Simulation summary

Compound  System  Theory  Remark  d$_{min}$(O_molecule–Hf_surface) [Å]  d$_{min}$(H_molecule–O_surface) [Å]  q$_{Bader}$ of the adsorbed molecule [e]
amorphous HfO2 with 6.7 OH per nm²  H2O adsorbed on a full inhibitor layer of 2,2,6,6-tetramethyl-3,5-heptanedione (enol) (bound by Hthd + OH* → C11H19O2* + H2O; 1.7 per nm²), 1.19 nm² cell  r2SCAN+rVV10  one patch of a glass that a learned potential made  2.35  1.85  -0.01